DFT results

orthorhombic Pd₂Br₅Cl (space group Amm2) by HSE06 -> calculated electronic band gap 0.00 eV
rhombohedral CaYAsSe (space group R3m) by HSE06 -> calculated electronic band gap 1.07 eV
Ca2AsBr (space group C2/c) by r²SCAN+rVV10 -> calculated electronic band gap 1.67 eV
triclinic NpHCl₆ (space group P1̄) by HSE06 -> calculated electronic band gap 2.85 eV
tetragonal Ba₈Sb₄OF₂ (space group I4/mmm) by HSE06 -> calculated electronic band gap 1.13 eV
Ca4AsBr5 (space group C2/m) by HSE06 -> calculated electronic band gap 2.66 eV
tetragonal Sr₂Pd₃AuBi₄ (space group P4̄m2) by r²SCAN+rVV10 -> calculated electronic band gap 0.00 eV
monoclinic Ce₄RhBr₅ (space group C2/m) by HSE06 -> calculated electronic band gap 0.00 eV